Simulation summary

| compound | case | functional | remark | result |
|---|---|---|---|---|
| Si4O5N2 on (001) silicon | Si atom (bonded to 1 O at 1.62 Å, 2 N at 1.70 to 1.77 Å and 1 S at 2.12 Å; bonded to the added S; 3.6 Å into the amorphous Si4O5N2 from the interface) at an N dangling bond (backed by two Si) with S in place of the N (charge 0; 4.0 Å into the amorphous Si4O5N2 from the interface) in a stack | HSE06 ΔSCF | atoms' shifts narrowly missed their lab check; one small model of the interface; the frozen core made Si's shifts 12% too large in test molecules | core-level Si 2p binding-energy shift (relative to the same atom without the defect) 0.05 eV |
| SiO2 on Si(111) | Si atom (bonded to 1 F at 1.61 Å, 2 O at 1.63 Å and 1 Si at 2.32 Å; bonded to the added F; 1.3 Å into the amorphous SiO2 from the interface) at a Si dangling bond (backed by two O and one Si) with added F (charge 0; 1.6 Å into the amorphous SiO2 from the interface) in a stack | PBEsol ΔSCF on HSE06 geometries | atoms' shifts narrowly missed their lab check; one small model of the interface; the frozen core made Si's shifts 12% too large in test molecules | core-level Si 2p binding-energy shift (relative to the same atom without the defect) 0.92 eV; initial-state part of the Si 2p shift (relative to the same atom without the defect) 0.77 eV; final-state (screening) part of the Si 2p shift (relative to the same atom without the defect) 0.15 eV |